Q: What does r2SCAN give for trigonal Ga₂NAs in P3m1?
A: The density of states N(E) averaged over approximately EF ± 0.4 eV is 0.098 states/eV per atom.